- InGaZnO4 in the amorphous state, O atom (neighbours Ga at 1.88 Å (which has 5 O), Zn at 1.92 Å (4 O), Zn at 1.95 Å (4 O); 3.46 Å from the defect) at an O vacancy (charge +1; the missing O was bonded to 1 Ga and 2 Zn; nearest metals Zn at 1.8 Å, Zn at 2.6 Å, Ga at 3.5 Å, Zn at 3.6 Å and Zn at 3.6 Å): LAK on r2SCAN geometries (remark: not checked against measurements; a learned potential made the glass; it may ionize in a larger cell; this form is never the stable one in HSE06) isotropic ¹⁷O hyperfine coupling -78.0 MHz, principal ¹⁷O hyperfine value (smallest in size) -64.0 MHz, principal ¹⁷O hyperfine value (middle in size) -65.0 MHz, principal ¹⁷O hyperfine value (largest in size) -103 MHz
- a free-standing (111) film of 4 cation layers cut from polar orthorhombic (Pca21) HfO2, polar axis c, bare: r2SCAN+rVV10 (remark: not checked against measurements) mean bond length of O bound to 2 cations (at the polarization's negative face) 1.98 Å, mean Bader charge of O bound to 2 cations (at the polarization's negative face) -1.25 e, mean bond length of O bound to 3 cations (at the polarization's negative face) 2.13 Å, mean Bader charge of O bound to 3 cations (at the polarization's negative face) -1.33 e, mean bond length of O bound to 4 cations (at the polarization's negative face) 2.19 Å, mean Bader charge of O bound to 4 cations (at the polarization's negative face) -1.33 e
- Ru (P63/mmc), Ni solute atom at an Ru lattice site, coherent TB on (10-12),: RPBE on r2SCAN geometries (remark: not checked against measurements; the reference site may not be converged) segregation energy (on the tighter site in the fault plane, negative if bound) -0.410 eV
- GaBr3 adsorbed on α-cristobalite SiO2(101) with 4.9 single silanols per nm², coverage 0.61 per nm², intact: r2SCAN+rVV10 net Bader charge on the adsorbate -0.03 e, vacuum level shift on adsorption 0.43 eV
- near-interfacial V_O in an amorphous Al2O3/InGaZnO4 bilayer, both layers amorphous, at a depth of 0.4 Å in amorphous Al2O3 from interface 2, with 2 Al and 2 In nearest neighbors: HSE06 (remark: one site in one model; this method missed its lab check) isotropic In-115 hyperfine coupling of the atom with the most spin (charge state +1) 3695.8 MHz
- the Σ11 (77-1)/(-5-57)[1-10] asymmetric tilt grain boundary in fcc Cu: GGA-PBEsol (remark: the same calculation in r2SCAN missed its lab check; a lower structure may exist; may depend on the cell's size) grain boundary energy 0.766 J/m²
- bare α-Al2O3(0001), surface Al atom (bonded to 5 O; 1.5 Å below the adsorbate-free surface's top heavy atom) beside intact adsorbed BCl3, coverage 0.73 per nm²: HSE06 ΔSCF on r2SCAN+rVV10 geometries (remark: its lab check passed, but had no case like this; its calibration, in a metal, may not carry over; at best metastable, as a reacted form is lower; a bond of the surface opens) core-level Al 2p3/2 binding energy (from the vacuum level of the adsorbate-free surface, calibrated to one measured line) 78.89 eV
- the gas-phase dissociation SnH2Br2 → SnHBr2 + H: r2SCAN-D4//ωB97X-D3(BJ) (remark: not checked against measurements) bond dissociation energy at 0 K 2.82 eV
- Cu(111) (bare) versus SiOCH, represented by methylated amorphous SiO2 with 2.8 Si–CH3 and 1.4 OH per nm², initial uptake of bis(ethylcyclopentadienyl)ruthenium after the inhibitor (dimethylamino)trimethylsilane (100 Pa; a full layer wherever it stays), precursor pressure of 10 Pa: transition-state theory on rev-vdW-DF2//r2SCAN+rVV10 (no better than guessing on published processes) (remark: this method missed its lab check on sticking probabilities; first steps on ideal surfaces, not a film's selectivity; one patch of a glass that a learned potential made; the limits are for a further step that takes 1 s or no time; the slab may have a lower form; this approach missed its lab check on selectivity; uptake on Cu(111) may be too high) lower limit of log10 of the uptake rate on Cu(111) over that on SiOCH (150 °C) 22.0, lower limit of log10 of the uptake rate on Cu(111) over that on SiOCH (250 °C) 16.9, lower limit of log10 of the uptake rate on Cu(111) over that on SiOCH (350 °C) 13.7, upper limit of log10 of the uptake rate on Cu(111) over that on SiOCH (150 °C) 24.1, upper limit of log10 of the uptake rate on Cu(111) over that on SiOCH (250 °C) 18.6, upper limit of log10 of the uptake rate on Cu(111) over that on SiOCH (350 °C) 15.2
- formation of the loosely bound complex SnH(OH2)⁻ and a free H atom by DEA to SnH2(OH2) in the gas phase: ωB97M-V//ωB97X-D3(BJ) (remark: not checked against measurements) thermochemical threshold energy at 0 K 1.63 eV
- gas-phase reaction MoO2Cl2(NMe3) → MoO2Cl2 + NMe3: a collision-limit estimate on ωB97M-V//PBE0-D3(BJ) (remark: not checked against measurements) log10 of an upper bound on the high-pressure rate constant in s⁻¹ (200 °C) 9.7, log10 of an upper bound on the high-pressure rate constant in s⁻¹ (300 °C) 11.3, log10 of an upper bound on the high-pressure rate constant in s⁻¹ (400 °C) 12.4
- diamond cubic Si (Fd-3m), O_i-Li_i associate, charge +1, Cs symmetry, local vibrational mode: the highest of 4: r²SCAN isotope shift of the harmonic wavenumber (¹⁸O in place of ¹⁶O at the defect's O) -47.7 cm-1
- O adatom on Mo(110) precovered with 10.7 CO per nm², simulation cell of 1.12 nm² in the surface plane: RPBE//rev-vdW-DF2 (remark: the same calculation in rev-vdW-DF2 missed its lab check on clean surfaces) formation energy (against H2O(g) and H2(g)) -0.33 eV, change in adsorption energy from the clean surface (positive if weaker) 1.08 eV
- β-phase Si3N4 (0001) surface functionalized with fluorine at 6.0 atoms/nm² and NH at 6.0 groups/nm², etch step (*N)2(*NH)SiF + CHF3(g) → (*N)2SiF2···*NH(CHF2) (CHF3 adding across the Si-N back bond (to *NH)), periodic slab with a lateral area of 1.50 nm²: r2SCAN+rVV10 length of the new Si-F bond in the product 1.66 Å, length of the new N-C bond in the product 1.49 Å
- the gas-phase dissociative electron attachment e⁻ + MnCl(CO)2 → Mn(CO)2⁻ + Cl: ωB97M-V//ωB97X-D3(BJ) (remark: not checked against measurements; a ground state's spin is unsure; spin-contaminated) thermochemical threshold energy at 0 K 3.81 eV
- Hf(MeCp)2Me(OMe) adsorbed on bare TiN(100), intact molecule, surface coverage 0.56 nm^-2: rev-vdW-DF2 shortest bond from adsorbate O to surface Ti 2.48 Å
- [HfF(OH)5]²⁻(aq), singlet octahedral complex: B3LYP-D4/C-PCM with no outer waters bond length from Hf to F 2.065 Å, shortest bond length from Hf to hydroxide 2.101 Å, longest bond length from Hf to hydroxide 2.119 Å
- hexagonal MoSi2, Mg_i center: DD-RSH-CAM (remark: the guest may have taken a host atom's site; this charge state isn't settled) distance from the Mg atom to its nearest neighbour, Si (charge 0) 2.31 Å